Calculated properties

Within transition-state theory on RPBE with r2SCAN+rVV10's prefactor, a single Ni adatom on Cu(110) (remark: the same calculation in r2SCAN+rVV10 missed its lab check on barriers) is found to have a rate per path of hopping in the second easiest direction (25 °C) of 1.9e-12 s⁻¹, a rate per path of hopping in the second easiest direction (100 °C) of 1.5e-07 s⁻¹, a rate per path of hopping in the second easiest direction (250 °C) of 0.056 s⁻¹ and a rate per path of hopping in the second easiest direction (400 °C) of 69 s⁻¹.